| Compound | Space group | System | Method | Ionization energy [eV] |
|---|---|---|---|---|
| tetragonal InTlTe₂ | - | (110) slab | r2SCAN meta-GGA | 4.65 |
| WMoTe4 | Pmmn | (010) surface | r2SCAN+rVV10 | 4.95 |
| Na₃OHTe | R3m | (112̄0) slab | r2SCAN+rVV10 | 3.42 |
| ordered Sn₀.₁Ge₀.₉ | I4̄ | (110) slab | r2SCAN+rVV10 | 4.67 |
| PdK₂Si₅S₁₂ | C2/m | (100) slab | r2SCAN meta-GGA | 5.16 |
| MoNaCsO₄ | F4̄3m | (100) slab | r2SCAN+rVV10 | 7.04 |
| TiSe₅ | Cmcm | (010) slab | r2SCAN+rVV10 | 4.89 |
| La₂O₅ | C2/m | (001) slab | r2SCAN meta-GGA | 6.31 |
| CaTeF₆ | Fm3̄m | (100) slab | r2SCAN meta-GGA | 7.45 |
| Ta₂ThBa₂N₆ | I4/mmm | (001) slab | r2SCAN meta-GGA | 2.25 |
| WBeO₄ | P3₁21 | (101̄2) slab | r2SCAN meta-GGA | 7.90 |
| GeSi2O6 | C2 | (001) surface | r2SCAN meta-GGA | 8.85 |
| PbVO3(OH) | Pc | (010) surface | r2SCAN+rVV10 | 5.47 |
| TaCuRb₂Se₄ | Fddd | (111) slab | r2SCAN+rVV10 | 4.82 |
| Ge₂S₃ | P3̄1m | (0001) slab | r2SCAN meta-GGA | 6.70 |
| Nb₆I₁₃F | Aea2 | (010) slab | r2SCAN meta-GGA | 5.29 |
| AlGaGeO₅ | Pnma | (015) slab | r2SCAN meta-GGA | 7.31 |
| K3BiTe3 | P213 | (100) surface | r2SCAN+rVV10 | 4.41 |
| La₆O₁₀ | C2/m | (401) slab | r2SCAN meta-GGA | 5.26 |
| VO₂ | P2₁/c | (111̄) slab | r2SCAN+rVV10 | 5.51 |
| ZnCuAgGeO₄ | I4̄ | (110) slab | r2SCAN+rVV10 | 5.26 |
| Al₃In₃SiS₈ | P222 | (110) slab | r2SCAN+rVV10 | 4.99 |
| MgAl2Se4 | R-3m | (0001) surface | r2SCAN+rVV10 | 5.19 |
| Ge₂MoO₆ | C2/m | (010) slab | r2SCAN+rVV10 | 6.07 |